Computed values

NaN3 (R-3m), (10-10) surface, 8.4 Å film by DFT (LDA) → ionization energy 4.47 eV